Simulation summary

Crystal; Symmetry; System; Theory; Remark; Result
diamond cubic Si; Fd-3m; interstitial K, charge +1, no free-carrier scattering, 1e20 defects/cm³; PBEsol (partly with r2SCAN force constants) + T-matrix and Boltzmann transport; the same calculation in r2SCAN missed its lab check on dopants that give free carriers; κ_lat at 300 K with defect-induced IFC changes alone (defect mass set to zero) 90.9 W/m·K
zinc-blende BP; -; Sb on the P site, electrically neutral; r2SCAN + T-matrix and Boltzmann transport; this method missed its lab check; "lattice thermal conductivity at 300 K for a defect concentration of 1 × 10¹⁷ cm⁻³ 466 W/m·K; phonon thermal conductivity at 300 K and a defect density of 1 × 10¹⁸ cm⁻³ 426 W/m·K; lattice thermal conductivity (LTC) with 1 × 10^19 defects/cm^3 at T = 300 K 311 W/m·K; κ_ph (T = 300 K, N_def = 1 × 10²⁰ cm⁻³) 151 W/m·K; phononic thermal conductivity at 300 K with 1 × 10²¹ defects per cubic centimetre 46.8 W/m·K"
3C-SiC; F-43m; Nb on Si's site, charge +1, no free-carrier scattering, 1e20 defects/cm³; PBEsol (partly with r2SCAN force constants) + T-matrix and Boltzmann transport; "the same calculation in r2SCAN missed its lab check on dopants that give free carriers; may not be converged in the phonon mesh; from a small supercell, whose images affect the defect strongly"; lattice thermal conductivity κ_L at 300 K in the mass-only approximation for defect scattering 217 W/m·K
β-Ga₂O₃; -; La on the Ga site, oct. Ga site, uncharged, defect conc. 1E20/cm³, direction-averaged; PBEsol (partly with r2SCAN force constants) + T-matrix and Boltzmann transport; the same calculation in r2SCAN missed its lab check; "lattice thermal conductivity κ_L at 300 K in the mass-only approximation for defect scattering 15.7 W/m·K; κ_lat at 300 K with the defect modeled as a pure force-constant perturbation 12.5 W/m·K"
corundum (Al₂O₃); -; C on the Al site, orientationally averaged, 1×10²⁰ cm⁻³ defects in the +1 charge state, C displaced from the lattice site on relaxation, without phonon–carrier scattering; r2SCAN + T-matrix and Boltzmann transport; "this method missed its lab check on dopants that give free carriers; the defect's scattering is probably a little low"; "lattice thermal conductivity at 300 K with a boundary scattering length of 20 nm 10.5 W/m·K; lattice thermal conductivity at 300 K with a boundary scattering length of 100 nm 16.7 W/m·K; lattice thermal conductivity at 300 K with a boundary scattering length of 1000 nm 24.9 W/m·K"
periclase (MgO); -; Gd on the Mg site, 1×10²⁰ cm⁻³ of defects in the +1 charge state, neglecting phonon-carrier scattering; r2SCAN + T-matrix and Boltzmann transport; "this method missed its lab check on dopants that give free carriers; the defect's scattering is probably a little low"; "lattice thermal conductivity at 300 K with a boundary scattering length of 20 nm 15.6 W/m·K; lattice thermal conductivity at 300 K with a boundary scattering length of 100 nm 22.9 W/m·K; lattice thermal conductivity at 300 K with a boundary scattering length of 1000 nm 29.1 W/m·K"
zinc-blende GaP; -; Mg interstitial defect, charge state +2, free-carrier scattering neglected; HSE06 (partly with r2SCAN force constants) + T-matrix and Boltzmann transport; "the same calculation in r2SCAN missed its lab check on dopants that give free carriers; the defect's scattering is probably a little low"; "lattice thermal conductivity at 300 K for a defect concentration of 1 × 10¹⁷ cm⁻³ 114 W/m·K; phonon thermal conductivity at 300 K and a defect density of 1 × 10¹⁸ cm⁻³ 112 W/m·K; lattice thermal conductivity (LTC) with 1 × 10^19 defects/cm^3 at T = 300 K 102 W/m·K; κ_ph (T = 300 K, N_def = 1 × 10²⁰ cm⁻³) 63.0 W/m·K; phononic thermal conductivity at 300 K with 1 × 10²¹ defects per cubic centimetre 27.8 W/m·K"
ZB GaAs; -; Si interstitial defect, 1×10²⁰ cm⁻³ of defects in the +2 charge state, neglecting phonon-carrier scattering; PBEsol (partly with r2SCAN force constants) + T-matrix and Boltzmann transport; "the same calculation in r2SCAN missed its lab check on dopants that give free carriers; the defect's scattering is probably a little low; from a small supercell, whose images affect the defect strongly"; "lattice thermal conductivity at 300 K with a boundary scattering length of 20 nm 4.49 W/m·K; lattice thermal conductivity at 300 K with a boundary scattering length of 100 nm 8.57 W/m·K; lattice thermal conductivity at 300 K with a boundary scattering length of 1000 nm 16.0 W/m·K"